- KCeHg2Br8 (P-1, triclinic): r2SCAN+rVV10 calculated least direct gap 0.75 eV, calculated band gap with spin-orbit coupling 0.71 eV
- CsDyZnSe3 (Cmcm, orthorhombic): GW (G0W0@r2SCAN) (remark: 4f levels left out) calculated least direct gap 3.81 eV, quasiparticle weight at valence top 0.79, quasiparticle weight at conduction bottom 0.81
- Ba3SrRu2O9 (C2/c): HSE06 calculated least direct gap 2.81 eV
- SrMgMn(PO4)2 (P-1, triclinic): HSE06 calculated least direct gap 5.24 eV
- Li2IrF6 (P42/mnm): HSE06 calculated least direct gap 2.05 eV
- C7H5ClO3 (P2_1/c, monoclinic): HSE06 calculated least direct gap 3.68 eV, calculated band gap with spin-orbit coupling 3.61 eV
- InGaBr2 (P21/m): HSE06 calculated least direct gap 1.75 eV, calculated band gap with spin-orbit coupling 1.37 eV
- Ba3CaSe4 (P4/mmm): HSE06 calculated least direct gap 2.71 eV, calculated band gap with spin-orbit coupling 2.56 eV, calculated least direct gap with spin-orbit coupling 2.56 eV